According to rMS-RPBEl, Sn3CuNi2 (space group R-3c) (remark: doubtful: it includes the strain energy of another functional's geometry) has a ΔH_f of -0.22 eV per atom. According to PBEsol, Fe2IrB3 (space group R32) has a ΔH_f of -0.27 eV per atom. At the MACE-MPA-0 (machine-learned potential) level, Fe2Rh5Ni (space group I4/mmm) shows a ΔH_f of -0.04 eV per atom. At the r2SCAN level, Zn4NiCuGa2 (space group P4/mmm) shows a ΔH_f of 0.00 eV per atom. At the WC level, Zn4ScAlO7 (space group P6_3/mmc) (remark: doubtful: it includes the strain energy of another functional's geometry) shows a ΔH_f of -2.18 eV per atom. At the HSE06 level, AgAl2S4 (space group P-42m) shows a ΔH_f of -0.78 eV per atom. According to PET-MAD-S 1.6 (machine-learned potential), Ba6MgAu (space group I4/mmm) has a ΔH_f of -0.17 eV per atom. At the PBEsol level, WRu4NiAl2 (space group R-3m) shows a ΔH_f of -0.31 eV per atom. According to MACE-MPA-0 (machine-learned potential), Sr2Cu2CdO2Se2 (space group I4/mmm) has a ΔH_f of -1.34 eV per atom. At the HSE06 level, Ti2ZrRuN4 (space group P-6m2) shows a ΔH_f of -0.84 eV per atom. At the PBEsol level, NbIr2Al5 (space group I4/mmm) shows a ΔH_f of -0.64 eV per atom. At the LDA level, SrMgAl3 (space group I-4m2) shows a ΔH_f of -0.23 eV per atom. According to SevenNet-l3i5 (machine-learned potential), Au4In3Sn2Sb (space group P3m1) has a ΔH_f of -0.18 eV per atom. At the PBE+U level, CdCr2Si2O8 (space group P-3c1) shows a ΔH_f of -2.41 eV per atom. At the optB86b-vdW level, Sn4NO (space group I4_1md) (remark: doubtful: it includes the strain energy of another functional's geometry) shows a ΔH_f of -0.07 eV per atom. At the PBEsol level, Sr2CaNBi (space group P4/mmm) shows a ΔH_f of -1.00 eV per atom. At the MACE-MPA-0 (machine-learned potential) level, ScIn3AlN5 (space group Imm2) shows a ΔH_f of -0.55 eV per atom. According to rMS-RPBEl, LiMgPtSb (space group F-43m) has a ΔH_f of -0.64 eV per atom. According to SCAN+rVV10, C5OsSe5 (space group C2/c) (remark: doubtful: it includes the strain energy of another functional's geometry) has a ΔH_f of 1.04 eV per atom. At the PET-OMat-S (machine-learned potential) level, AlCoNi2C (space group P4/mmm) shows a ΔH_f of -0.21 eV per atom. According to SevenNet-0 (machine-learned potential), CaO2 (space group Pna2_1) has a ΔH_f of -1.95 eV per atom. As measured, CaO2 (I4/mmm) has a formation enthalpy of -661 kJ/mol (298 K). At the LDA level, RbAgC2N2 (space group R-3m) shows a ΔH_f of 0.08 eV per atom. According to r2SCAN, Sc4RhCo2Mg (space group R-3m) has a ΔH_f of -0.36 eV per atom. At the HSE06 level, Zn2LaSi2 (space group P4/mmm) (remark: doubtful: it includes the strain energy of another functional's geometry) shows a ΔH_f of -0.43 eV per atom. According to revTPSS, WTlCl6 (space group F-43m) (remark: doubtful: it includes the strain energy of another functional's geometry) has a ΔH_f of -0.86 eV per atom. At the r2SCAN level, TaAg3Al2 (space group P6_3/mmc) shows a ΔH_f of 0.11 eV per atom. According to TM, NaGaBi (space group C2/m) (remark: doubtful: it includes the strain energy of another functional's geometry) has a ΔH_f of -0.13 eV per atom. According to WC, MgNi2Ga (space group Fm-3m) has a ΔH_f of -0.33 eV per atom. At the SevenNet-0 (machine-learned potential) level, Ni12AlBi3 (space group P4/mmm) shows a ΔH_f of -0.03 eV per atom. At the BEEF-vdW level, NaRhS2 (space group R3m) shows a ΔH_f of -0.79 eV per atom. According to HSE06, FePdSe4 (space group P-1) (remark: doubtful: it includes the strain energy of another functional's geometry) has a ΔH_f of -0.18 eV per atom. At the N12 level, NiNb2O6 (space group P-42_1m) (remark: doubtful: it includes the strain energy of another functional's geometry) shows a ΔH_f of -2.19 eV per atom.